Calculated properties

According to PET-OMat-S (machine-learned potential), the (111) surface of Hf2Co6B (Fm-3m) (8.6 Å film) has a surface energy σ of 2.3 J/m2.
At the DFT-HSE06 level, the (110) surface of USb (Pm-3m) (10.4 Å film) (remark: doubtful: it includes the strain energy of another functional's geometry) shows a surface energy σ of 0.4 J/m2.
According to optB88-vdW, a tetragonal TaNb2C3(100) slab (#129) (4.7 Å film) (remark: doubtful: it includes the strain energy of another functional's geometry) has a surface energy σ of 3.6 J/m2.
According to r2SCAN+SOC, the (11-20) surface of KPbP (P63mc) (6.2 Å film) (remark: doubtful: it includes the strain energy of another functional's geometry) has a surface energy σ of 0.4 J/m2.
According to DFT-r2SCAN, a trigonal Cs2SnCl6(10-10) slab (#164) (18.7 Å film) has a surface energy σ of 0.1 J/m2.
According to BEEF-vdW, a tetragonal Rb2TeBr4I2(101) slab (#87) (19.1 Å film) (remark: doubtful: it includes the strain energy of another functional's geometry) has a surface energy σ of 0.1 J/m2.
At the DFT (LDA) level, a cubic BaB6(311) slab (#221) (6.4 Å film) (remark: doubtful: it includes the strain energy of another functional's geometry) shows a surface energy σ of 2.5 J/m2.
According to DFT-r2SCAN, a tetragonal ScGeSe(100) slab (#129) (7.3 Å film) has a surface energy σ of 0.8 J/m2.
At the DFT-PBEsol level, a monoclinic Zr2Ta3Ge4(010) slab (#14) (13.9 Å film) shows a surface energy σ of 2.3 J/m2.
At the DFT-HSE06 level, a tetragonal CaZn2GaSi(100) slab (#119) (6.0 Å film) (remark: doubtful: it includes the strain energy of another functional's geometry) shows a surface energy σ of 0.9 J/m2.
According to PET-OMat-S (machine-learned potential), an orthorhombic YRuSn2(001) slab (#63) (14.7 Å film) has a surface energy σ of 1.0 J/m2.
According to DFT-PBEsol, a cubic Y2AuZn(110) slab (#225) (5.0 Å film) has a surface energy σ of 1.1 J/m2.
At the DFT (LDA) level, a tetragonal PdTl2Br2Cl4(100) slab (#139) (10.4 Å film) (remark: doubtful: it includes the strain energy of another functional's geometry) shows a surface energy σ of 0.2 J/m2.
At the HSE03 level, the (110) surface of Si2C (I41/amd) (6.9 Å film) (remark: doubtful: it includes the strain energy of another functional's geometry) shows a surface energy σ of 2.2 J/m2.
At the rev-vdW-DF2 level, a tetragonal RuZn4(110) slab (#87) (13.2 Å film) (remark: doubtful: it includes the strain energy of another functional's geometry) shows a surface energy σ of 1.2 J/m2.
According to vdW-DF-cx, a cubic MnPtCuAl(110) slab (#216) (8.5 Å film) (remark: doubtful: it includes the strain energy of another functional's geometry) has a surface energy σ of 1.9 J/m2.
At the r2SCAN+SOC level, a monoclinic La8Ag2Al(110) slab (#12) (4.9 Å film) shows a surface energy σ of 0.8 J/m2.
According to DFT-PBEsol, the (010) surface of RbLiCdS2 (C2/m) (6.3 Å film) has a surface energy σ of 0.5 J/m2.
At the DFT-HSE06 level, the (110) surface of Mn2FePdNi2 (P4mm) (3.9 Å film) (remark: doubtful: it includes the strain energy of another functional's geometry) shows a surface energy σ of 1.6 J/m2.
According to DFT-PBEsol, a trigonal BaSrPt(11-20) slab (#156) (8.8 Å film) has a surface energy σ of 0.6 J/m2.
At the BEEF-vdW level, a rhombohedral Ir3Rh3Pt(0001) slab (#148) (8.8 Å film) (remark: doubtful: it includes the strain energy of another functional's geometry) shows a surface energy σ of 2.1 J/m2.
According to vdW-DF-cx, the (10-10) surface of Rb2NaIrBr6 (P-3m1) (19.1 Å film) (remark: doubtful: it includes the strain energy of another functional's geometry) has a surface energy σ of 0.2 J/m2.
According to DFT-HSE06, a tetragonal Ru2Rh2NiAl5(110) slab (#99) (6.3 Å film) (remark: doubtful: it includes the strain energy of another functional's geometry) has a surface energy σ of 2.3 J/m2.
According to HISS, a tetragonal PtNi2Cu5(100) slab (#139) (9.0 Å film) (remark: doubtful: it includes the strain energy of another functional's geometry) has a surface energy σ of 1.7 J/m2.